Computed values

| Compound | System | Theory | Remark | Result |
|---|---|---|---|---|
| pyridine adsorbed on hydroxylated monoclinic HfO2(-111), with 2.3 terminal OH and 2.3 bridging OH per nm² | coverage 0.76 per nm², intact | RPA@PBEsol//r2SCAN+rVV10 | not checked against measurements | electronic adsorption energy ΔE_ads, exothermic negative -1.35 eV |
| NH₃ adsorbed on Mo(110) with a precoverage of 1.7 C₆H₆ nm⁻² | 1.75 nm² cell | rev-vdW-DF2 | this method missed its lab check on clean surfaces | adsorbate binding energy (negative = attractive) -0.86 eV |